Simulation summary

We ran DFT (r2SCAN) on Cs2MgCl4 (space group Pnma) and found that its rigidity modulus is 5 GPa and its modulus of elasticity is 14 GPa.
We ran DFT (r2SCAN) on TaW2 (space group P-3c1) and found that its rigidity modulus is 105 GPa and its modulus of elasticity is 278 GPa.
When LiSr2ScB4O10 (space group P21/c) is calculated with DFT (r2SCAN), the rigidity modulus is 43 GPa and the modulus of elasticity is 111 GPa.
We ran DFT (r2SCAN) on orthorhombic AgAlO2 and found that its rigidity modulus is 32 GPa and its modulus of elasticity is 87 GPa.
When WO2 (space group P21/c) is calculated with r2SCAN+U, the rigidity modulus is 79 GPa and the modulus of elasticity is 201 GPa.
When BaGeO2 (space group Cmcm) is calculated with DFT (r2SCAN), the rigidity modulus is 27 GPa and the modulus of elasticity is 71 GPa.
We ran DFT (r2SCAN) on Ni3BeSi4 (space group R-3m) and found that its rigidity modulus is 100 GPa and its modulus of elasticity is 254 GPa.
When KY2S3 (space group P-3m1) is calculated with DFT (r2SCAN), the rigidity modulus is 38 GPa and the modulus of elasticity is 93 GPa.
We ran DFT (r2SCAN) on LuScPd4SnGe (space group P4/mmm) and found that its rigidity modulus is 29.4 GPa and its modulus of elasticity is 82.2 GPa.
We ran DFT (r2SCAN) on Ti6Ru3Os3AsP5 (space group P31m) and found that its rigidity modulus is 104 GPa and its modulus of elasticity is 272 GPa.
When orthorhombic Sr2Ge (space group Pnma) is calculated with DFT (r2SCAN), the rigidity modulus is 18 GPa and the modulus of elasticity is 45 GPa.
When Lu2Ta3N4 (space group P63/mmc) is calculated with DFT (r2SCAN), the rigidity modulus is 146 GPa and the modulus of elasticity is 370 GPa.
We ran DFT (r2SCAN) on LiAlSi3C4 (space group Pmn21) and found that its rigidity modulus is 169 GPa and its modulus of elasticity is 393 GPa.
We ran DFT (r2SCAN) on Ba4Ca2NdAgHf8O24 (space group Pm) and found that its rigidity modulus is 89 GPa and its modulus of elasticity is 226 GPa.
We ran DFT (r2SCAN) on Ba2LaAgHf4O12 (space group Pm) and found that its rigidity modulus is 85 GPa and its modulus of elasticity is 218 GPa.
We ran DFT (r2SCAN) on MgBe3S4 (space group I-42m) and found that its rigidity modulus is 47 GPa and its modulus of elasticity is 120 GPa.
We ran DFT (r2SCAN) on A15 Ta3Sn and found that its rigidity modulus is 39 GPa and its modulus of elasticity is 110 GPa.
When Cs2AgNbSe4 (space group Fddd) is calculated with r2SCAN+rVV10, the rigidity modulus is 7 GPa and the modulus of elasticity is 18 GPa.
When Fe8Co7Cu (space group Pm-3m) is calculated with DFT (r2SCAN), the rigidity modulus is 105 GPa and the modulus of elasticity is 268 GPa.
We ran DFT (r2SCAN) on CaGa2Si2As2 (space group R-3m) and found that its rigidity modulus is 52 GPa and its modulus of elasticity is 125 GPa.
When ordered Mg0.5Cd0.375Zn0.125Te (space group P-4) is calculated with r2SCAN+rVV10, the rigidity modulus is 14 GPa and the modulus of elasticity is 38 GPa.
We ran DFT (r2SCAN) on Ra2PbTiO6 (space group Fm-3m) and found that its rigidity modulus is 89 GPa and its modulus of elasticity is 221 GPa.
We ran DFT (r2SCAN) on Ta8InSn (space group R-3m) and found that its rigidity modulus is 58 GPa and its modulus of elasticity is 158 GPa.
We ran DFT (r2SCAN) on Ba3LaAlGeO8 (space group P21) and found that its rigidity modulus is 41 GPa and its modulus of elasticity is 105 GPa.